{"compound": "hexagonal zinc monoselenide", "space_group": "P6_3mc", "system": "temperature: 300, mass of: Se, mass: 32.1", "method": "Boltzmann equation in the hybrid HSE06, with Se's mass set to 32.1", "κC/(κP + κC) at T = 300 K (phonon BTE, HSE06, mass substitution on one element) [%]": 1.26, "four-phonon scattering fraction for heat-carrying phonons at 300 K (BTE, HSE06, one element's mass changed) [%]": 23.9, "phonon mean free path at 50% cumulative lattice thermal conductivity at 300 K (BTE, HSE06, one element's mass changed) [nm]": 325.8, "κ_lat(300 K) along the a axis from the BTE with HSE06 force constants and mass substitution on one element [W/(m K)]": 26.27, "lattice thermal conductivity along the b axis at 300 K from the Boltzmann transport equation in HSE06 with the atomic mass of one element changed [W/(m K)]": 26.27, "κph parallel to c at 300 K from the Peierls–Boltzmann equation at the HSE06 level, with one element assigned a different mass [W/(m K)]": 20.08}